DFT results

the Al_Hf defect at the head-to-tail 90° (011) domain wall in Pca21 HfO2 (twin domains related by (a,c,b), b and c interchanged, defect charge -1, site (0, 0, 0) of the nonpolar parent cell, 74 Å² of wall per defect) was studied in r²SCAN on r²SCAN+rVV10 geometries (remark: not checked against measurements; the periodic cell distorts the wall's potential step; the wall slides freely from some places; uncorrected for its images' field, which can attract the wall), where its binding energy between defect and domain wall, Eb > 0 for attraction equals 0.294 eV.

SiI4 adsorbed on Si-terminated NbSi2(10-12) was studied in rev-vdW-DF2 (remark: this method missed its lab check; some starts fell apart, so it may be short-lived), where its adsorption energy E_ads (negative = bound) equals -0.94 eV and its ΔEf (vs. HI(g), SiH4(g), H2(g)) equals -3.61 eV.

the transformation of CH3C(O)OOH plus GeH2(SiH3)2 into CH3COOH plus GeH2(SiH3)(OSiH3) under aqueous conditions (solutes in molecular (undissociated) form, 1 M in pure water, implicit solvation only) was studied in ωB97M-V/SMD//B3LYP-D4 (remark: checked against only a few measurements), where its change in Gibbs energy on reaction at 25 °C equals -421.8 kJ mol⁻¹ and its Eel(products) − Eel(reactants) equals -427.6 kJ mol⁻¹.

Within r²SCAN+rVV10, a gain peak (mostly the C-N stretch of NH bonded to C and Hf) in the infrared difference spectrum (after less before, reacting groups only, field normal to the surface, 20 cm-1 line width) of the step OH* + aniline → NHPh* + H2O on hydroxylated monoclinic HfO2(-111), with 2.3 terminal OH and 2.3 bridging OH per nm² (1.3 nm² cell) (remark: not checked against measurements; the product may have lower forms) is found to have an increase in IIR per cell, reported as one line of the same peak amplitude of 34 km/mol.

A Ga atom (bonded to 4 O; 2.69 Å from the defect) at interstitial H (charge +1; as a hydroxyl; nearest metals Ga at 2.3 Å, Ga at 2.7 Å, Zn at 2.7 Å, In at 2.8 Å and Zn at 3.0 Å) in a-InGaZnO4 (cooling rate 270 K/ps) was studied in HSE06 on r²SCAN geometries (remark: such values missed their lab check; a learned potential made the glass), where its gallium-71 quadrupolar coupling C_Q equals 19.1 MHz.

The reaction Ru(C6H6)(chd·H)* + H2 → RuH(C6H6)(chd·H)* + H* (with that H on an atom that held the fragment) on amorphous Si3N4 with 4.3 NH2 and 4.3 NH per nm², carrying the product of N-H* + Ru(C6H6)(chd) → N-Ru(C6H6)(chd·H)* (1.16 nm² cell) was studied in HSE06-D3(BJ)//r²SCAN+rVV10 (remark: not checked against measurements; a lower path may exist; its edge-sharing tetrahedra may be unusually reactive; one patch of a glass that a learned potential made; the precursor's own reaction is doubtful; the slab has a lower form), where its activation barrier from the adsorbed state equals 0.51 eV, its transition-state energy referenced to the reactants at infinite separation equals 0.35 eV and its maximum activation energy from any minimum along the reaction path equals 0.84 eV.

Within ωB97M-V/SMD//B3LYP-D4, Si–Si bond cleavage by water in the Si cluster model Si(OH)3-SiH3 in the aqueous phase (1 further explicit water, in pure water, associative path) (remark: this method missed its lab check) is found to have a G_rel of the reactant complex (RC) at 25 °C, with the infinitely separated reactants set to zero of 12.4 kJ mol⁻¹, a Gibbs energy change from the separated reactants to the first intermediate (adduct) at 25 °C of 65.9 kJ mol⁻¹, a G_TS2 − ΣG(isolated reactants) at 25 °C (cleavage of the Si–Si bond and transfer of H) of 112.5 kJ mol⁻¹, a relative free energy of the bond-cleaved second intermediate bearing a new group on its center (25 °C, sum of isolated reactants set to zero) of 99.3 kJ mol⁻¹, a TS3 Gibbs energy vs. free reactants (2 H transfers, 25 °C) of 106.7 kJ mol⁻¹ and a product-complex free energy at 25 °C, referenced to the free reactants of -99.2 kJ mol⁻¹.

the gas-phase reaction Si(NMe2)3 → Si(NMe2)2 + NMe2 was studied in a collision-limit estimate on ωB97M-V//PBE0-D3(BJ) (remark: not checked against measurements), where its log10(k∞,max/s⁻¹) at 200 °C equals -1.6, its log10(k∞,max/s⁻¹) at 300 °C equals 1.9 and its log10(k∞,max/s⁻¹) at 400 °C equals 4.4.

the reaction HfFCl3(g) → HfFCl2(g) + Cl(g) was studied in B2GP-PLYP-D3(BJ)//ωB97X-D3(BJ) (remark: not checked against measurements), where its bond dissociation energy D_0 equals 5.26 eV.

Within harmonic transition-state theory on r²SCAN+rVV10//rev-vdW-DF2, the reaction Al(N(CH3)2)2(iPr-amd)* → Al(N(CH3)2)(iPr-amd)* + N(CH3)2* on Al-terminated θ-CuAl2(001) (iPr-amd: N,N'-diisopropylacetamidinate) (remark: the same calculation in rev-vdW-DF2 missed its lab check on barriers) is found to have a decadic logarithm of the forward rate coefficient in s⁻¹ at 200 °C of 3.6, a decadic logarithm of the forward rate coefficient in s⁻¹ at 300 °C of 5.3, a decadic logarithm of the forward rate coefficient in s⁻¹ at 400 °C of 6.4, a 300 °C reverse rate constant per site at unit coverages, log10(k/s⁻¹) of 1.6 and a log10 of the probability of reaction per surface impingement from the gas at 300 °C of 0.0.

The reaction [CH3O3S]* + MoO2Cl2 → Cl* + [CH3O3S]MoO2Cl at a full inhibitor layer of methanesulfonic acid (bound by MeSO3H + OH* → CH3SO3* + H2O; 3.4 per nm²) on a-SiO2 (4.1 OH/nm²) (cell footprint 1.45 nm²) was studied in optB88-vdW//r²SCAN+rVV10 (remark: not checked against measurements; one patch of a glass that a learned potential made; the slab has a lower form), where its ΔEr for forming the adsorbed products from the non-interacting reactants equals -0.11 eV and its overall energy change of reaction from isolated reactants to isolated products equals 0.74 eV.

Within r²SCAN+rVV10, the etch step *SnF + HCl(g) → *SnF-Cl + H (on 1 F) (HCl splitting its H-Cl bond) on SnO2(110) (rutile, fluorinated, terminal F: 4.7 nm⁻², bridging F: 4.7 nm⁻²) (simulation cell with a 1.29 nm² cross-section parallel to the surface) (remark: not checked against measurements; other bonds change too; sensitive to the slab's thickness; the product isn't quite the equation's) is found to have a reverse barrier of 0.49 eV.

Within ωB97X-D3(BJ), gaseous MoH(CO)5⁺ (singlet, cation of: pentacarbonylhydridomolybdenum) is found to have a max. bond angle C-Mo-H of 118 degrees.

Within DFT (PBEsol), polar orthorhombic Hf0.5Zr0.5O2 with Ce substituting for 6.25% of the cations (coherent with the (111) plane of the polar phase at +2% biaxial strain, in its own most stable orientation, one SQS supercell (Hf15Zr15Ce2O64)) (remark: not checked against measurements) is found to have a calculated band-gap energy (counting any defect levels) of 2.0 eV.

Within optB88-vdW//rev-vdW-DF2, the (210) Al3Sc surface (Pm-3m) (outer planes as cut: AlSc/Al2/AlSc/Al2 at depths of 0.0/0.9/1.8/2.7 Å) (remark: not checked against measurements) is found to have a work function of 3.4 eV.

Within hybrid DFT (HSE06), a Ge_Se center in 2H-WSe2 is found to have a maximum stable charge state, q_max of 0.00 e and a lowest value of q among the stable charge states of -2 e.

an added oxygen atom in amorphous Ru70Ta30 (in one cell, at the most stable site, with nearby atoms Ta 2.06, Ta 2.07, Ta 2.13, Ru 2.14, Ru 2.23 Å away) was studied in DFT (r2SCAN) (remark: a learned potential made the glass), where its Bader charge on O equals -1.23 e, its approximate partial volume of O equals 5.7 Å^3 and its largest shift in a host atom's position (one tantalum atom) equals 0.37 angstrom.

Within rev-vdW-DF2, MoO2Cl* on tetragonal MoSi2(110) (Mo/Si termination) is found to have a d_min(Mo–Si), adsorbate Mo to surface Si of 2.40 angstrom, a shortest bond between an Mo atom of the adsorbate and an Mo atom of the surface of 2.94 angstrom, a d_min(Cl–Mo), adsorbate Cl to surface Mo of 2.92 angstrom, a d_min(O–Mo), adsorbate O to surface Mo of 2.13 angstrom, a length of the Mo–Cl bond in the adsorbed state of 2.43 angstrom and a length of the Mo–O bond in the adsorbed state of 1.84 angstrom.

the gas-phase dissociative electron attachment e⁻ + NiCpH → NiCp + H⁻ was studied in r²SCAN-D4//ωB97X-D3(BJ) (remark: not checked against measurements), where its reaction threshold energy from thermochemistry at 0 K equals 2.45 eV.

Within r²SCAN+rVV10, Hf(NEtMe)4 adsorbed on Si(100)-(2×1), with one NH2 and one H on each dimer, and every NH2 on the same side of the row (adsorbed as the whole molecule, 0.42 per square nanometre) (remark: not checked against measurements) is found to have an adsorption energy (negative if bound) of -0.92 eV.

Within harmonic transition-state theory on r²SCAN+rVV10//rev-vdW-DF2, the reaction SiF* + H* → HF* + Si* on Si/Ti-terminated C54-TiSi2(131) (axes a < b < c) (remark: the same calculation in rev-vdW-DF2 missed its lab check on barriers; only an estimate, as no saddle converged) is found to have a log10 of the forward rate constant in s⁻¹ at 200 °C, per site at unit coverages of 4.6, a log10 of the forward rate constant in s⁻¹ at 300 °C, per site at unit coverages of 6.0, a log10 of the forward rate constant in s⁻¹ at 400 °C, per site at unit coverages of 7.0 and a 300 °C reverse rate constant per site at unit coverages, log10(k/s⁻¹) of 11.2.

Within PBEsol + spin-orbit coupling + Landauer transport, the 7-atomic-layer Ti-terminated rock-salt TiN(111) interlayer between two C11b-type WSi2(110) slabs (layers given from bottom to top, coincidence supercell of 3:7:3 surface cells, strain ≤ 1%, close-packed directions rotated by 19° then 19° from one crystal to the next) (remark: the same calculation in r2SCAN missed its lab check on sharp joins of pure metals; an idealized interface; sensitive to the cell, as the crystal has few channels) is found to have a resistance–area product (RA) of 9.45 fΩ m², a mean electron reflectance of 56.8 % and a Landauer conductance per unit area of 0.06007 ×10¹⁵ S/m².

Within binary-encounter-Bethe (BEB) theory on Hartree-Fock orbitals with an ωB97M-V threshold, gaseous PH(NH2) (name: amidohydridophosphorus) (remark: not checked against measurements; a structure keeps a stray imaginary mode) is found to have an electron-impact ionization rate constant (Maxwellian EEDF, Te = 2 eV) of 5.1e-16 m³/s, an electron-impact ionization rate constant (Maxwellian EEDF, Te = 3 eV) of 2.8e-15 m³/s, an electron-impact ionization rate constant (Maxwellian EEDF, Te = 5 eV) of 1.3e-14 m³/s and an electron-impact ionization rate constant (Maxwellian EEDF, Te = 10 eV) of 5.7e-14 m³/s.

Within r²SCAN on r²SCAN+rVV10 geometries, the reaction Si-N + HBr → Si-Br + H-N of one molecule with one Si-N bond in hydrogenated amorphous silicon carbon nitride (SiCN:H) with 39 at.% H (model composition Si36N22C28H54) (one site selected for a low-lying product, d(Si–N) = 1.79 Å, ∠Si–N–Si = 112° and 127° involving this bond, attacked Si with 4 N neighbors, leaving N with 3 Si) (remark: the same calculation in r2SCAN+rVV10 missed its lab check on reaction energies; the glass is a bond-switching model) is found to have an energy of reaction from the separated gas molecule and glass, negative when energetically favored of -1.38 eV.